Calculated properties

- isolated MgO(100) slab of 7 cation planes built from the B1 (Fm-3m) phase, unpassivated slab, 3×3 in-plane supercell, 1 Zn in place of Mg per 79 Å², dopants mid-slab: one-shot HSE06 on r2SCAN+rVV10 orbitals and geometries (remark: not checked against measurements) solution energy (taking up wurtzite ZnO and giving off rock-salt MgO) 0.232 eV per Zn
- substrate-free Hf0.5Zr0.5O2 film 6 cation layers thick, cut parallel to the (101) plane of the tetragonal P42/nmc crystal, indexed with a 3.6 × 3.6 × 5.2 Å unit cell, Hf and Zr alternating plane by plane, unpassivated faces, 1 Zn at Hf sites plus 1 vacant O site per 45 Å² cell, dopants in the outermost cation layer: r2SCAN+rVV10 (remark: not checked against measurements; the doped film is only metastable) solution energy (taking up wurtzite ZnO and giving off monoclinic HfO2) 0.461 eV per Zn, change on doping in the vacuum-level step (face near the dopants minus far face) -0.06 eV